Calculated properties

Formula	Symmetry	System	Functional	Remark	Result
diamond-cubic Ge	Fd-3m	Cd on Ge's site, at the measured lattice, charge -1, spin 1/2, about Cs symmetry, nucleus: Ge with 3 Ge at 2.41 to 2.45 Å and 1 Cd at 2.52 Å, 4.12 Å from the atom with the most spin, mean of 2 alike	HSE06	probably depends on the cell's size; sensitive to the k-mesh	integrated spin magnetization in the atom's Voronoi volume 0.042 electrons; atomic s spin population ρs (PAW sphere) 0.002 electrons; p-projected spin magnetization within the atom's PAW sphere 0.023 electrons; atomic d spin population ρd (PAW sphere) 0.001 electrons
ordered Hf0.5Zr0.5O2	Pc	V_O–Si_Hf, polar orthorhombic phase, Hf and Zr in alternate (001) planes, charge +1, spin 1/2, on the O site with 2 Hf and 2 Zr at a mean 2.19 Å, about C1 symmetry, nucleus: Si with 5 O at 1.72 to 1.87 Å, part of the defect, 3.79 Å from the atom with the most spin	HSE06	this charge is never the stable one	integrated spin magnetization in the atom's Voronoi volume 0.001 electrons; atomic s spin population ρs (PAW sphere) 0.001 electrons